DFT results

According to HSEsol, the neutral O self-interstitial (O_i) in monoclinic MgTiTa2O8 (space group P2, No. 3) (supercell of 24 atoms) has a calculated widest gap near the Fermi level of 4.192 eV and a calculated gap between filled and empty levels of 4.192 eV.
According to DFT-PBE, a neutral N vacancy (site 2 of 4) in InYSc2N4 (space group Pmm2) (32-atom cell) has a mean outward shift of the defect site's first shell of neighbours of -0.004 Å and a largest shift of a host atom of 0.118 Å.